First-principles data

## tetragonal NaK5O2Se [#123]
r²SCAN+rVV10 shifted to the HSE06 gap results
calculated absorption edge offset above Eg: 0.06 eV
absorption threshold for vertical transitions at α = 10 μm⁻¹: 2.71 eV
direct optical absorption coefficient α at λ = 589 nm: 2.5 per μm
η_max of an ideal 0.5 μm thick solar cell (direct transitions only): 21.2 %